Ba2CN2Br2 (C2/m) was studied in GGA-PBEsol, where its volume equals 25.8 Å³ per atom.

trigonal In<sub>2</sub>Al<sub>4</sub>N<sub>5</sub>P (P3m1, #156) was studied in revTPSS, where its density of states within about 0.4 eV of the Fermi level equals 0.058 states/eV per atom.